According to PBEsol, Cs$_2$MgSi (Cmcm, #63) has a calculated band gap of 0.32 eV. At the PBEsol level, Pb incorporated on the Ga sublattice (PbGa) in RhCoZnGa (F-43m, #216) (1 in 8) shows a substitution energy of 2.12 eV. According to r²SCAN, Ga$_3$As$_2$Sb(10-10) surface (P31m, #157) (18.5 Å film) has an electron affinity of 4.05 eV. According to HSE12+SOC, the (100) surface of Zn5Se2Te3 (Imm2) (6.3 Å film) has a calculated smallest direct gap of 2.877 eV. According to LDA, Cd$_2$HgO$_3$ (R-3m, #166) has a density of states within about 0.4 eV of the Fermi level of 0.228 states/eV per atom. At the HSE06 level, TiNbC (R3m) shows a density of states within about 0.2 eV of the Fermi level of 0.529 states/eV per atom and a mean Fermi velocity of 4.661 10⁵ m/s. At the BEEF-vdW level, CaSc$_4$Ni$_5$(110) surface (P4/mmm, #123) (9.0 Å film) (remark: doubtful: it includes the strain energy of another functional's geometry) shows a surface energy of 1.20 J/m². According to r2SCAN+D3(BJ)+SOC, Ge substituting for Si in V4SiSb2 (C2/c) (1 in 4) has a density of states within about 0.4 eV of the Fermi level of 0.784 states/eV per atom. According to r²SCAN, In3GaAl4P8 (P3m1) has a lattice constant a of 3.971 Å and a lattice constant c of 26.23 Å. At the r2SCAN+SOC level, neutral Ga on the P site (GaP) (site 3 of 3) in Ga$_6$P$_5$Sb (Cm, #8) (36-atom cell) shows a calculated gap between filled and empty levels of 0.000 eV. At the PBEsol level, Te substituting for P in HfP2S6 (Fdd2) (1 in 8) shows a substitution energy of 2.49 eV. According to r²SCAN, Ti$_3$TaNb$_2$Ru$_6$(10-10) surface (P-3m1, #164) (7.6 Å film) has a mean distance to the nearest neighbour of 2.539 Å, a distance between the film's outermost nuclei of 6.213 Å and a shortest distance between two atoms of 2.436 Å.